DFT results

DD-PBE0 on HSE06 geometries run on aluminium nitride (AlN), nearest-neighbor Li_Al–Mg_Al pair, charge 0, spin 3/2, about Cs symmetry, nucleus: N with 3 Al at 1.89 to 1.92 Å and 1 Li at 2.12 Å, 3.46 Å from the atom with the most spin, mean of 2 alike finished: isotropic ¹⁴N hfcc = 6.10 MHz, ¹⁴N anisotropic hyperfine constant b (A∥ = a + 2b) = 11.5 MHz, CQ(¹⁴N) = 5.57 MHz, Voronoi spin population of the atom = 0.735 electrons